Calculated properties

## orthorhombic SrZn [#63]
r2SCAN results
plasma frequency ωp: 3.33 eV
root-mean-square Fermi velocity: 5.02 ×10⁵ m/s
interconnect figure of merit ρλ: 24.1 ×10⁻¹⁶ Ω m²
lowest free-carrier plasma energy: 1.91 eV
max. plasma freq.: 5.08 eV
ρ0λ along the best axis: 11.1 ×10⁻¹⁶ Ω m²